Calculated properties

According to r2SCAN meta-GGA, ZrTi<sub>4</sub>Zn (space group P4/mmm) has a principal component of the electric field gradient at the zirconium site of -7.83 ×10²¹ V/m², a η<sub>Q</sub>(Zr) of 0.00, a magnitude of the Zr quadrupole coupling constant of 33.3 MHz, a position of the highest-frequency peak in the zirconium NQR spectrum of 9.99 MHz, a principal component of the electric field gradient at the zinc site of -1.73 ×10²¹ V/m² and a η<sub>Q</sub>(Zn) of 0.00. At the r²SCAN+U+rVV10 level, CsPbMnCl<sub>6</sub> (space group P1) shows a principal component of the electric field gradient at the manganese site of -2.27 ×10²¹ V/m², a η<sub>Q</sub>(Mn) of 0.22, a magnitude of the Mn quadrupole coupling constant of 18.1 MHz and a position of the highest-frequency peak in the manganese NQR spectrum of 5.38 MHz. According to r2SCAN meta-GGA, Ti<sub>2</sub>Ir<sub>3</sub>Zn (space group P4/mmm) has a principal component of the electric field gradient at the titanium site of 0.66 ×10²¹ V/m², a η<sub>Q</sub>(Ti) of 0.00, a magnitude of the Ti quadrupole coupling constant of 3.92 MHz, a position of the highest-frequency peak in the titanium NQR spectrum of 0.840 MHz, a principal component of the electric field gradient at the zinc site of -0.94 ×10²¹ V/m² and a η<sub>Q</sub>(Zn) of 0.00. According to r²SCAN+rVV10, CaAgBi (space group P6<sub>3</sub>/mmc) has a principal component of the electric field gradient at the calcium site of 0.29 ×10²¹ V/m², a η<sub>Q</sub>(Ca) of 0.00, a magnitude of the Ca quadrupole coupling constant of 0.287 MHz, a position of the highest-frequency peak in the calcium NQR spectrum of 0.062 MHz, a principal component of the electric field gradient at the silver site of 11.0 ×10²¹ V/m² and a η<sub>Q</sub>(Ag) of 0.00.